Calculated properties

HSE06 ΔSCF on r2SCAN geometries gives an O atom (of a hydroxyl; neighbours In at 2.19 Å (which has 6 O), In at 2.27 Å (5 O); H at 0.981 Å; 0.98 Å from the defect) at interstitial H (charge -1; as a hydroxyl; nearest metals Ga at 2.4 Å, In at 2.5 Å, In at 2.7 Å, In at 2.9 Å and In at 3.1 Å) in amorphous InGaZnO₄ (a-InGaZnO₄) (remark: a learned potential made the glass; metals trap two of the electrons, and in HSE06 such forms are almost never as stable as charge +1; includes a lasting rearrangement of the glass; without the cell's charged background, about 0.2 eV higher per unit of positive charge) a ΔBE(O 1s) relative to the O mean in the defect-free film of 1.02 eV.